Computed values

With r2SCAN+rVV10 with HSE06 band edges, we obtain for R-3m NiBr2(0001) on Fd-3m Si(110), fit 2 a hole barrier from NiBr$_{2}$ into Si of -1.60 eV and an electron barrier from Si into NiBr$_{2}$ of 0.564 eV. Calculations on the LuN(100)/tetragonal HfO$_{2}$(001) heterojunction with r2SCAN+rVV10 with HSE06 band edges yield a hole barrier from LuN into HfO$_{2}$ of 3.20 eV and an electron barrier from HfO$_{2}$ into LuN of -2.04 eV.